r2SCAN predicts that an O atom (bonded to 3 In; 3.61 Å from the defect) at interstitial H (charge -1; as a hydroxyl; nearest metals Ga at 2.4 Å, In at 2.6 Å, In at 2.8 Å, Ga at 2.8 Å and In at 2.8 Å) in low-density non-crystalline InGaZnO₄ (mass density 5.53 g/cm³) (remark: such values missed their lab check; a learned potential made the glass; the structure isn't a minimum in HSE06; metals trap two of the electrons, and in HSE06 such forms are almost never as stable as charge +1; includes a lasting rearrangement of the glass) has a NQCC C_Q for ¹⁷O of 3.55 MHz and a quadrupolar asymmetry of 0.60. HSE06 on r2SCAN geometries gives an O atom (bonded to 1 In and 2 Ga at 1.86 to 2.19 Å) (the lower in coupling of 2 such) in amorphous phase of In-Ga-Zn-O with 2:1:1 cation stoichiometry (defect-free, melt-quenched sample 6) (remark: such values missed their lab check; a learned potential made the glass) a NQCC C_Q for ¹⁷O of 4.14 MHz.